Compound & Functional & Remark & Binding energy (at its deepest site, against the free atom, positive if bound) [eV] & Energy relative to the free atom (at the transition state for passing through) [eV] & Energy relative to an adatom on the pristine sheet (at its deepest site) [eV] & Energy relative to an adatom on the pristine sheet (at the transition state for passing through) [eV] \\
\hline
isolated K atom on substrate-free 1T-PtS₂ single layer with a cross-layer S vacancy pair on nearest-neighbour top and bottom sites & RPBE on r2SCAN+rVV10 geometries & the same calculation in r2SCAN+rVV10 missed its lab check; the empty opening is metastable & 2.65 & 1.29 & -0.99 & 2.94 \\